BiScF6 in R-3 by r2SCAN meta-GGA (remark: doubtful) => directionally averaged hole effective mass (harmonic mean) 0.832 m₀
Rb2Na2TiSe4 in C222 by r²SCAN+D3(BJ)-ATM => directionally averaged hole effective mass (harmonic mean) 1.230 m₀, ω_max(Γ) of the simulation cell 350.2 cm^-1
Zn2As3Br in C2/c by r2SCAN meta-GGA => directionally averaged hole effective mass (harmonic mean) 0.571 m₀
ScTaO4 in C2/m by r2SCAN meta-GGA => directionally averaged hole effective mass (harmonic mean) 6.934 m₀
MgLaNO in Pmc2_1 by DFT (PBEsol) (remark: doubtful) => directionally averaged hole effective mass (harmonic mean) 1.129 m₀
LiVSe3 in Cm by r2SCAN meta-GGA => directionally averaged hole effective mass (harmonic mean) 1.320 m₀
MgHgSi2P4 in I-4 by DFT (PBEsol) => directionally averaged hole effective mass (harmonic mean) 0.367 m₀, VRH shear modulus G 37.17 GPa, Young's modulus E in the Hill approximation 96.68 GPa, second-order elastic constant C11 119.8 GPa, second-order elastic constant C12 61.77 GPa
InBF4 in I-42m by r2SCAN meta-GGA => directionally averaged hole effective mass (harmonic mean) 3.185 m₀